Computed values

Q: What does CCSD(T)//ωB97X-D3(BJ) give for the gas-phase reaction HfCl4 + HOSiH2OSiH2OH → Hf(OSiH2OSiH2OH)Cl3 + HCl (path: direct proton transfer from the second OH; second reactant: a molecular model of a pair of neighbouring silanols; surface modeled: silica) (remark: not checked against measurements; the saddle lies below the separated products; its basis overbinds saddles with such heavy atoms, so the barrier is probably too low)?
A: The H(TS) − H(separated reactants) at 298 K on the singlet (S = 0) surface is -70.7 kJ/mol.

Q: What does PBEsol ΔSCF on r2SCAN+rVV10 geometries give for a surface O atom (bonded to 2 Hf, and to Si of the adsorbate; 0.1 Å above the adsorbate-free surface's top heavy atom) beside reacted SiF4 (split into F3Si (on Hf and O) and F (on Hf)) on pristine (1̄11) facet of m-HfO₂ (coverage 0.76 per nm²) (remark: its lab check passed, but had no case like this; other products may be lower)?
A: The O 1s XPS binding energy referred to the vacuum level of the surface before adsorption and calibrated to a single measured peak is 537.36 eV and the O 1s core-level shift with respect to the substrate line is 1.71 eV.

Q: What does r2SCAN+rVV10 give for atomic F adsorbed on amorphous Si2N2O with 1.7 NH2, 3.4 OH and 3.4 NH per nm² (coverage 0.85 per nm²) (remark: one small patch, and a learned potential made the glass; the surface is metastable, as it has a lower form; a bond of the surface opens)?
A: The energy cost of deforming the surface to its adsorbed geometry is 4.07 eV, the E_int between the deformed adsorbate and surface is -7.64 eV, the dispersion component of the adsorption energy from the nonlocal correlation functional is -0.07 eV, the ZPE change on adsorption is 0.07 eV and the highest normal-mode wavenumber of the adsorbate in the harmonic approximation is 874 cm-1.

Task: estimate the rev-vdW-DF2 result for Mo((CH3)3CN)2 adsorbed on Mo(110) (remark: a ligand is bound by another atom than usual).
Answer: shortest bond from adsorbate Mo to surface Mo 2.43 Å, shortest N–Mo bond length between adsorbate and surface 2.06 Å, longest intra-adsorbate C-C bond length 1.54 Å, r_max(Mo–C), adsorbate-internal bonds 2.62 Å, r(Mo–N) within the adsorbate 2.15 Å and r_max(C–N), adsorbate-internal bonds 1.52 Å

Task: estimate the r2SCAN meta-GGA result for H interstitial defect in a low-density amorphous InGaZnO₄ network (4.75 g cm⁻³) (charge +1, as a hydroxyl whose O is bonded to Zn at 2.12 Å, Zn at 2.13 Å, In at 2.21 Å, with the next O 1.74 Å from H) (remark: a learned potential made the glass; this method's wavenumbers just missed their lab check).
Answer: harmonic O-H stretching frequency 3108 cm-1, O–H bond distance 0.996 Å and net Bader charge of H 0.61 e

Task: estimate the B2GP-PLYP-D3(BJ)//ωB97X-D3(BJ) result for gaseous NbO (name: niobium monoxide) (remark: not checked against measurements).
Answer: IP_vert 7.10 eV

Task: estimate the HSE06 on r2SCAN geometries result for an H atom (of a hydroxyl; nearest O at 0.973 and 2.11 Å; its O has Zn at 2.01 Å (which has 4 O), In at 2.13 Å (6 O), In at 2.63 Å (5 O)) at interstitial H (charge -1; as a hydroxyl; nearest metals In at 2.5 Å, Zn at 2.7 Å, In at 2.7 Å, In at 2.8 Å and In at 3.1 Å) in amorphous mixed oxide of indium, gallium and zinc in the atomic proportions 3:1:1 (remark: such values missed their lab check, which had only other elements; a learned potential made the glass; it may ionize in a larger cell; metals trap two of the electrons, and in HSE06 such forms are almost never as stable as charge +1; includes a lasting rearrangement of the glass).
Answer: NQCC C_Q for ²H 0.278 MHz and EFG asymmetry parameter η 0.09

Task: estimate the r2SCAN meta-GGA result for an O atom (bonded to 2 Ga and 1 Zn; 3.60 Å from the defect) at interstitial H (charge -1; as a hydroxyl; nearest metals Ga at 2.4 Å, Ga at 2.5 Å, Ga at 2.5 Å, Ga at 2.7 Å and In at 3.3 Å) in amorphous mixed oxide of indium, gallium and zinc in the atomic proportions 1:3:2 (remark: not checked against measurements; a learned potential made the glass; it may ionize in a larger cell; metals trap two of the electrons, and in HSE06 such forms are almost never as stable as charge +1; without the cell's charged background, about 0.2 eV higher per unit of positive charge; with the core hole its sign may differ).
Answer: O 1s binding energy shift in the initial-state approximation, relative to the O mean in the pristine film 0.46 eV and change in the atom's initial-state O 1s binding energy on introducing the defect 0.12 eV

Q: What does r2SCAN with spin–orbit coupling give for rutile NbO2 (P42/mnm) (r2SCAN structure) (remark: the lattice has imaginary phonons at 295 K in one or more functionals)?
A: The ρ₀λ product along a (constant mean free path approximation) is 20.0 ×10⁻¹⁶ Ω m², the product of bulk resistivity and electron mean free path for current along c, with constant mean free path is 6.22 ×10⁻¹⁶ Ω m² and the ρλ product (constant mean free path, from the direction-averaged conductivity) is 11.5 ×10⁻¹⁶ Ω m².

Q: What does r2SCAN meta-GGA give for wurtzite AlN with La on 33.3% of the cation sites ((0001) film at +1% biaxial strain, one quasi-random Al32La16N48 cell) (remark: the same calculation in r2SCAN+rVV10 missed its lab check)?
A: The piezoelectric coupling coefficient kt^2 is 3.6 %.

Q: What does PBE0-D3(BJ) on r2SCAN+rVV10 geometries give for one Ne atom in amorphous Nb2O5 (at one cell's lowest site, centred 2.77 Å from the nearest atom of the undisturbed glass, closest contact Ne to O 2.82 Å) (remark: not checked against measurements; a learned potential made the glass)?
A: The solution energy E_sol (gas-phase reference, negative = bound) is -0.03 eV.

Q: What does DLPNO-CCSD(T)/CBS//B3LYP-D4 plus ωB97M-V/SMD solvation give for the reaction of SiF₃-NHSiH₃ (Si3N4 cluster model) with two HF in water to break the Si–N bond (3 further explicit waters, etchant at 1 mol/L, its parts already together, associative path) (remark: this method missed its lab check; no saddle was found, so a constrained structure stands in for it)?
A: The ΔG(TS4) vs. separated reactants (Si–N cleavage, 25 °C) is -19.2 kJ/mol.

Task: estimate the HSE06 hybrid DFT result for Ce-substituted Pca2₁ HfO₂, 37.5% of cation sites (stress-free, one quasi-random Hf20Ce12O64 cell, single domain, axis 1 the long one and 3 along the polarization as counted from fluorite) (remark: not checked against measurements; the polar phase is strongly distorted).
Answer: 31 component of the piezoelectric strain tensor d 1.1 pm/V, 32 component of the piezoelectric strain tensor d -0.3 pm/V, 15 component of the piezoelectric strain tensor d -2.5 pm/V and 24 component of the piezoelectric strain tensor d 7.9 pm/V

Q: What does r2SCAN+rVV10 give for the band of the antisymmetric deformation of CH3 bonded to C (4 modes per cell) at the reacting site after the step O-H* + Hf(MeCp)2Me(OMe) → O-Hf(MeCp)2(OMe)* + CH4 on α-cristobalite SiO2(101) with 4.9 single silanols per nm² (1.6 nm² cell) (remark: such values missed their lab check in r2SCAN+rVV10; the product may have lower forms)?
A: The intensity-weighted average harmonic wavenumber is 1477 cm-1 and the harmonic wavenumber with deuterium substituted for hydrogen is 1056 cm-1.

Task: estimate the ωB97M-V//ωB97X-D3(BJ) result for gaseous Rh(thf) (name: (tetrahydrofuran)rhodium) (remark: not checked against measurements; a ground state's spin is unsure).
Answer: adiabatic ionisation energy 5.76 eV

Q: What does ωB97M-V//ωB97X-D3(BJ) give for the reaction MnO₂F(g) + e⁻ → MnO₂⁻(g) + F(g) (remark: not checked against measurements; unsure, as CCSD(T) disagrees; a ground state's spin is unsure)?
A: The 0 K thermochemical limit for the reaction is 1.72 eV.

Task: estimate the RPBE result for lithium niobate (R3c) (LiNbO3-type structure, in uniaxial strain normal to (10-10), lateral lattice held).
Answer: true tensile stress σ at ε = 1.2% 1.67 GPa, true tensile stress σ at ε = 3% 3.55 GPa, true tensile stress σ at ε = 3.8% 4.06 GPa, true tensile stress σ at ε = 4.5% 4.28 GPa, true tensile stress σ at ε = 5.2% 4.17 GPa and true tensile stress σ at ε = 6% 4.01 GPa

Task: estimate the scalar-relativistic r2SCAN result for an isolated neutral He–Ag atom pair (lowest electronic state found, spin-unrestricted).
Answer: number of unpaired electrons (nα − nβ) at r = 0.3 Å 1, number of unpaired electrons (nα − nβ) at r = 0.35 Å 1, number of unpaired electrons (nα − nβ) at r = 0.4 Å 1, number of unpaired electrons (nα − nβ) at r = 0.45 Å 1, number of unpaired electrons (nα − nβ) at r = 0.5 Å 1 and number of unpaired electrons (nα − nβ) at r = 0.6 Å 1

Q: What does r2SCAN on r2SCAN+rVV10 geometries give for the reaction Si-Si + HCl → Si-Cl + H-Si of one molecule with one Si-Si bond in hydrogenated amorphous SiC with 42 atomic percent hydrogen (simulated as Si₄₀C₄₄H₆₀) (at one 2.49 Å bond picked for a low product, with the attacked Si bonded to 1 H, 2 C and 1 Si, and the leaving Si to 3 C and 1 Si at angles of 98°, 107° and 135° to the bond) (remark: not checked against measurements; the glass is a bond-switching model)?
A: The initial-state energy (molecule next to the bond) referenced to the free gas and the bare glass is 0.60 eV.

Task: estimate the r2SCAN+rVV10//rev-vdW-DF2 result for the reaction cyclo[CH(SiI3)CHCHCHCH]* → cyclo[CH(SiI2)CHCHCHCH]* + I* on Si-terminated C49-TiSi2(021) (axes a < c < b) (remark: the same calculation in rev-vdW-DF2 missed its lab check).
Answer: ETS − EIS, with the adsorbed reactant as initial state 0.60 eV and transition-state energy relative to the gas-phase reactant -0.93 eV

Q: What does r2SCAN meta-GGA give for an O atom (bonded to 1 In, 2 Ga and 1 Zn; 3.13 Å from the defect) at an O vacancy (charge +2; the missing O was bonded to 2 In and 2 Ga; nearest metals In at 2.2 Å, Ga at 2.2 Å, Ga at 2.3 Å, In at 2.4 Å and In at 3.0 Å) in amorphous mixed oxide of indium, gallium and zinc in the atomic proportions 3:2:1 (remark: such values missed their lab check; a learned potential made the glass; includes a lasting rearrangement of the glass)?
A: The electric quadrupole coupling constant C_Q of the O-17 nucleus is 3.15 MHz and the EFG asymmetry parameter η is 0.34.

Q: What does r2SCAN+rVV10 give for polar orthorhombic (Pca21) ZrO2 with Gd on 6.25% of the cation sites and compensating vacancies on 1.56% of the O sites ((111) film at 0% biaxial strain, one quasi-random Zr30Gd2O63 cell, uniform polarization reversal through the tetragonal structure) (remark: 4f levels left out)?
A: The V‡ per cation site is 34.37 Å³ and the calculated energy gap (at the transition state) is 4.19 eV.

Q: What does r2SCAN on r2SCAN+rVV10 geometries give for the reaction Si-O + HF → Si-F + H-O of one molecule with one Si-O bond in porous methylated silica glass (SiCOH) containing two CH3 groups per three Si (modeled by Si₂₇C₁₈O₄₅H₅₄) (at one 1.64 Å bond picked for a low transition state, with the attacked Si bonded to 3 O and 1 C, and the leaving O to 2 Si at an angle of 128° to the bond) (remark: the same calculation in r2SCAN+rVV10 missed its lab check on reaction energies; the glass is a bond-switching model)?
A: The energy change on reaction, starting from the free gas and the gas-free glass (negative when favoured) is -0.65 eV.

Q: What does ωB97M-V//ωB97X-D3(BJ) give for gaseous W(N2)⁻ (anion of: (dinitrogen)tungsten) (remark: a ground state's spin is unsure; spin-contaminated)?
A: The lowest-energy spin multiplicity is 4.

Q: What does scalar-relativistic ωB97M-V give for an isolated neutral Y–Pd atom pair (lowest electronic state found, head-on collision, by centre-of-mass energy) (remark: not checked against measurements)?
A: The r_min at 1 eV is 1.826 Å, the r_min at 3 eV is 1.740 Å, the r_min at 10 eV is 1.580 Å, the r_min at 30 eV is 1.381 Å, the r_min at 100 eV is 1.133 Å and the r_min at 300 eV is 0.911 Å.

Q: What does harmonic transition-state theory on optB88-vdW//rev-vdW-DF2 give for Al(N(CH₃)₂)2(MeC(NMe)2)* dissociation to Al(N(CH₃)₂)(MeC(NMe)2)* + N(CH₃)₂* on Al/Rh-terminated RhAl(110) (Me-amd: N,N'-dimethylacetamidinate) (remark: the same calculation in rev-vdW-DF2 missed its lab check on barriers; the barrier may be far too high, as the path may not begin at the reactant's lowest pose)?
A: The log10 k_fwd (s⁻¹) at 200 °C is 4.4, the log10 k_fwd (s⁻¹) at 300 °C is 6.1, the log10 k_fwd (s⁻¹) at 400 °C is 7.3, the log10 of the backward rate constant in site⁻¹ s⁻¹ at 300 °C and unit coverages is 1.7 and the log10 of the reaction probability per gas-surface collision at 300 °C is 0.0.

Task: estimate the HSE06 hybrid DFT result for an Al-on-N antisite defect (Al_N) in wurtzite aluminum nitride (charge -1, spin 1/2, about Cs symmetry, nucleus: Al with 3 N at 1.89 to 1.90 Å and 1 Al at 2.25 Å, 2.25 Å from the atom with the most spin).
Answer: ²⁷Al CQ -7.35 MHz, EFG asymmetry parameter η 0.05, net unpaired spin inside the atomic Voronoi polyhedron 0.013 electrons, Ns↑ − Ns↓ in the atom's PAW sphere -0.003 electrons, l = 1 component of the spin population in the atom's PAW sphere -0.004 electrons and d contribution to the site's PAW-sphere spin magnetisation 0.003 electrons

Q: What does r2SCAN + dilute-defect thermodynamics give for Mo3Al (Pm-3n) (0.2 at.% excess Mo) (remark: this method missed its lab check on diffusion in compounds; a lower path may exist)?
A: The Q_eff for diffusion via divacancies at 300 °C, E_f + Em is 7.33 eV.

Task: estimate the ωB97M-V//ωB97X-D3(BJ) result for the gas-phase dissociative electron attachment e⁻ + GaMeCl2 → GaCl2⁻ + CH3 (remark: not checked against measurements).
Answer: 0 K thermochemical limit for the reaction 0.10 eV

Task: estimate the r2SCAN meta-GGA result for an extra Sb atom in hydrogenated amorphous silicon nitride (SiN:H) with 20% H (charge +2, mean over cells' lowest sites) (remark: the glass is a bond-switching model; the guest binds to a flaw of the glass in some cells).
Answer: q_Bader(Sb) 1.19 e and M_tot 1 μ_B

Task: estimate the RPBE//rev-vdW-DF2 result for the elementary step acac* + HCOOH* -> Hacac* + HCOO* on the Rh(211) surface (Hacac: acetylacetone (enol), acac: acetylacetonate) (remark: the saddle has no imaginary mode on a rigid slab; the barrier may be too low, as DFT didn't follow the whole path; the saddle is mainly another motion than the bond's breaking).
Answer: reaction barrier referenced to the separately adsorbed reactants 0.31 eV

Task: estimate the r2SCAN+rVV10 result for TiO₂:Sn (rutile, 1 Sn_Ti in 8 f.u.) ((110) film at +2% biaxial strain, space group Cm) (remark: not checked against measurements).
Answer: average distance from Ti to its bonded neighbors 1.953 Å, shortest Ti–X bond (X = any bonded atom) 1.819 Å, effective CN of Ti atoms 5.5, largest titanium shift from the ideal position 0.23 Å, average distance from Sn to its bonded neighbors 2.061 Å and shortest Sn–X bond (X = any bonded atom) 2.055 Å